Computed values

DFT-r2SCAN gives the (110) surface of Hg3Cd3In [I4mm] a surface energy of 0.32 J/m^2.
vdW-DF-cx predicts that hexagonal Ge2S3 [P63/mmc] has an E_form of -0.30 eV per atom.
DFT-r2SCAN predicts that HfTi3OsIr3Sb4 [R3m] has a bulk resistivity at room temperature of 72.5 μΩ cm.
DFT-r2SCAN gives rhombohedral NaNbO3 (sodium niobate) [R3c] a magnetic moment per atom of 0.00 μ_B/atom.
DFT-HSE06 predicts that orthorhombic Ti3Ge2O10 [Cmm2] has a magnetic moment per atom of 0.00 μ_B/atom.
rev-vdW-DF2 gives orthorhombic Sn2TaSe2 (tin tantalum selenide) [Fmm2] an E_form of -0.47 eV per atom.
phonons alone in r²SCAN, at 300 K predicts that rhombohedral Ti6LiC5O2 [R3m] has a r2SCAN electron mean free path at room temperature, including any spin-orbit correction of 10.6 nm and a resistivity due to electron-phonon scattering at room temperature of 36.18 μΩ cm.
HSEsol gives monoclinic HfScBaSbS6 [Pc] a calculated min. direct gap of 2.24 eV and a density of 4.74 g/cm³.
r²SCAN+rVV10 gives rhombohedral InLiSeS [R3m] a density of 4.85 g/cm³, an energy relative to competing phases of 34 meV atom⁻¹ and a cohesive energy of the solid of 3.55 eV per atom.
derived from displacements and Berry phases for the dielectric response (r²SCAN+U) gives hexagonal gadolinium orthoferrite [P63cm] an average polar-mode frequency ⟨ω⟩ of 282 cm-1.
DFT-r2SCAN gives tetragonal Dy2LuPbB (dysprosium lutetium lead boride) [P4/mmm] (remark: 4f moments left out) a magnetic moment per atom of 0.00 μ_B/atom.
DFT-r2SCAN gives BaSr3In8Ge15 [R3] a volume per atom of 26.7 Å3/atom.